Calculated properties

Formula	Symmetry	Case	Theory	Remark	d_min(Cd–O), q = +2 [Å]	Cd off-site displacement, q = +2 [Å]
HfZrO4	P21	Cd on Hf's site, an ordered alloy	DD-RSH-CAM	this charge state isn't settled	2.16	0.14